First-principles data

Within r2SCAN+rVV10 on r2SCAN geometries, Ru interstitial in a-MgSiO₃ (in charge state -1, EF = (E_VBM + E_CBM)/2, averaged over the most favourable site per cell) (remark: not checked against measurements; a learned potential made the glass) is found to have a heat of solution relative to bulk Ru of 4.68 eV and a solution energy relative to a free Ru atom of -1.99 eV. Within DD-PBE0 on HSE06 geometries, N on O's site next to Zn on Ga's site in InGaZnO4 (P2/m) (Ga and Zn ordered in rows, charge +3, spin 1/2, on the O site with 1 Ga and 3 In at a mean 2.15 Å, about C1 symmetry) is found to have a total gallium spin population of 0.00 electrons, a total indium spin population of 0.02 electrons, a total nitrogen spin population of 0.62 electrons, a total oxygen spin population of 0.34 electrons and a total zinc spin population of 0.02 electrons. The complex formed by interstitial hydrogen and fluorine on the oxygen site in HfZrO₄ (Pc, monoclinic) (polar orthorhombic phase, Hf and Zr in alternate (001) planes, charge +1, spin 1/2, on the O site with 1 Hf and 2 Zr at a mean 2.11 Å, about C1 symmetry, nucleus: F with 2 Zr at 2.20 to 2.30 Å, 1 Hf at 2.25 Å and 1 O at 2.46 Å, part of the defect, 2.2 Å from the atom with the most spin) was studied in HSE (remark: this charge is never the stable one; in a test radical the isotropic part was over 25% off the all-electron value), where its Fermi contact hyperfine constant for ¹⁹F equals -3.71 MHz and its anisotropic hf coupling A_aniso of ¹⁹F (A∥ = A_iso + 2A_aniso) equals 7.60 MHz. P21/c monoclinic Hf₀.₅Zr₀.₅O₂ with 6.25% Al and 6.25% Sc cation-site substitution and 3.12% compensating O-site vacancies (fully relaxed, single Hf₁₄Zr₁₄Al₂Sc₂O₆₂ SQS) was studied in LDA (remark: not checked against measurements), where its pseudocubic lattice parameter, shortest axis equals 5.039 Å, its intermediate pseudocubic lattice constant equals 5.125 Å and its longest pseudocubic lattice parameter equals 5.204 Å.